InAl2PAs2 in Imm2 by PET-MAD-S 1.6+D3(BJ) (machine-learned potential) → volume per atom 23.4 Å3/atom
infinite-layer CuSrO2, (001) plane strained biaxially by -1.6% by HSE06 → volume per atom 12.9 Å3/atom
MgCd4Se5 in I-4m2 by PBEsol → volume per atom 27.7 Å3/atom
Cu5Ge in R32, (0001) plane strained biaxially by +2.4% by SevenNet-0 (machine-learned potential) → volume per atom 12.7 Å3/atom
Y5ScWO12 in P1 by r2SCAN → volume per atom 13.2 Å3/atom
Al2FeMn in P4/mmm by LDA → volume per atom 11.6 Å3/atom
PbIn2GeI4Br2 in Cm by LDA → volume per atom 34.8 Å3/atom
Pb5Sn3Rh4 in P-43m, +1.2% [110] uniaxial strain by PBEsol → volume per atom 22.8 Å3/atom
WPtAu in I4mm by HSEsol → volume per atom 15.5 Å3/atom
MnInP in P4/nmm by SOGGA → volume per atom 15.1 Å3/atom
Zn2Hg2CdSe5 in I-4m2, (001) plane strained biaxially by -2% by r2SCAN+SOC → volume per atom 26.0 Å3/atom
InAg7 in Fm-3m by LDA → volume per atom 16.6 Å3/atom
IrSF in P3m1, under an applied pressure of 2 GPa by rVV10 → volume per atom 15.3 Å3/atom
MgHfCoGa in F-43m by HSE06 (remark: doubtful: a missing or small moment may come from starting with too little spin, or none) → volume per atom 15.7 Å3/atom
In4PdNi in P4/mmm by r2SCAN → volume per atom 20.7 Å3/atom
Cs2Ca2AsBi in P4mm by vdW-DF → volume per atom 42.9 Å3/atom